First-principles data

r2SCAN meta-GGA run on regular Hf–O bond near the interface of orthorhombic-phase HfO2(100) on amorphous SiO2, 0.6 Å into the orthorhombic HfO2 from interface 1, total charge 0, reaction: Hf-O + HF → Hf-F + H-O (remark: one path at one site in one model; not checked against measurements) finished: initial-state energy relative to the isolated neutral site and gas-phase HF = -0.51 eV, ETS relative to neutral site + HF(g) = -0.11 eV, FS energy referenced to the separated reactants, neutral site and gas-phase HF = -0.60 eV